AM05+U gives N substituting for O (site 2 of 2) in CaTi4O8 (R-3m) (12.5% N) a density of states within about 0.4 eV of the Fermi energy of 0.369 states/eV per atom.